First-principles data

* orthorhombic AgMn$_2$Sc$_6$ (Immm, no. 71): r2SCAN meta-GGA calculated VBM–CBM gap 0.00 eV